Computed values

r2SCAN predicts that intermetallic YPdZn$_{4}$ (Cmcm) has a N(E$_{F}$) of 0.46 per eV per atom. r2SCAN gives lanthanum chromium manganese carbide (LaCrMnC$_{2}$) (I-4m2) a local magnetic moment on La of -0.07 μ_B, a local magnetic moment on Cr of -0.99 μ_B and a local magnetic moment on Mn of 2.26 μ_B. r2SCAN+U gives sodium cadmium neptunium bromide (NaCdNpBr$_{6}$) (P-31c) a nearest-neighbour bond length d(Cd–Br) of 2.79 Å, a nearest-neighbour bond length d(Np–Br) of 2.92 Å and a nearest-neighbour bond length d(Na–Br) of 3.02 Å. r2SCAN+rVV10 predicts that strontium rhodium nitride (Sr$_{2}$RhN) (P4/mmm) has a mean atomic volume of 26.8 Å3/atom. r2SCAN with spin–orbit coupling predicts that CsLa(SO$_{4}$)$_{2}$ (P-3) has a SOC-induced valence-band spin splitting of 0.00 meV, an α (VB spin splitting) of 0.00 eV Å, an energy separation of the spin-split conduction bands of 0.00 meV and a conduction-band spin-splitting coefficient α of 0.00 eV Å. r2SCAN gives hafnium rhodium oxide (Hf$_{8}$Rh$_{2}$O) (C2/m) an average volume of hafnium atoms by Bader partitioning of 18.4 Å^3, an average volume of rhodium atoms by Bader partitioning of 24.1 Å^3 and an average volume of oxygen atoms by Bader partitioning of 10.9 Å^3. r2SCAN predicts that cobalt boride (CoB) (Cmcm) has a cobalt 3d occupation number per atom of 7.8, a band center ε_3d − E$_{F}$ of occupied Co states of -2.43 eV, a boron 2p occupation number per atom of 2.6 and a band center ε_2p − E$_{F}$ of occupied B states of -5.79 eV. r2SCAN predicts that Sc$_{6}$PdAs$_{2}$S$_{3}$ (C2/m) has a 11 component of the elastic stiffness tensor in Voigt notation of 194 GPa, a 12 component of the elastic stiffness tensor in Voigt notation of 42.7 GPa, a 13 component of the elastic stiffness tensor in Voigt notation of 49.2 GPa, a 22 component of the elastic stiffness tensor in Voigt notation of 167 GPa, a 23 component of the elastic stiffness tensor in Voigt notation of 77.7 GPa and a 33 component of the elastic stiffness tensor in Voigt notation of 161 GPa. r2SCAN predicts that lanthanum niobium oxide (LaNb$_{8}$O$_{14}$) (Pbam) has a 44 component of the elastic stiffness tensor in Voigt notation of 116 GPa, a 55 component of the elastic stiffness tensor in Voigt notation of 125 GPa and a 66 component of the elastic stiffness tensor in Voigt notation of 120 GPa. r2SCAN predicts that Hf3Zr2Sb2 (C2/m) has a worst-axis ρ$_{0λ}$ of 24.5 ×10⁻¹⁶ Ω m². r2SCAN gives magnesium tin silicide (Mg$_{8}$Sn$_{2}$Si) (C2/m) an average volume of magnesium atoms by Bader partitioning of 11.3 Å^3, an average volume of tin atoms by Bader partitioning of 53.9 Å^3 and an average volume of silicon atoms by Bader partitioning of 51.2 Å^3. r2SCAN+U+rVV10 predicts that iron palladium chloride (FePdCl$_{5}$) (C2/c) has an effective electron mass at 2° to the a* axis of 0.54 m_0 and an effective mass of electrons at an angle of 2° to the crystallographic c axis of 3.3 m_0. r2SCAN predicts that La4Zn3 (R-3m) has an ε$_{1}$ at 633 nm of -4.2 and an ε″(633 nm) of 19. r2SCAN predicts that magnesium rhodium iridium oxide (Mg$_{2}$RhIrO$_{8}$) (Cmmm) has an ε$_{1}$ at 633 nm of 3.2 and an ε″(633 nm) of 17. r2SCAN gives Zr2Pd2CuAuIn2 (P-4m2) a small-sphere absorption in water over the 400–700 nm range of 15 μm²/μm³ and a small-sphere absorption in water over the 700–1350 nm range of 6.5 μm²/μm³. r2SCAN gives silver mercury tin fluoride (Ag$_{2}$HgSnF$_{8}$) (P2/m) a mean net atomic charge of Ag from Bader analysis of 0.84 e, a mean net atomic charge of Hg from Bader analysis of 1.29 e, a mean net atomic charge of Sn from Bader analysis of 2.82 e and a mean net atomic charge of F from Bader analysis of -0.72 e.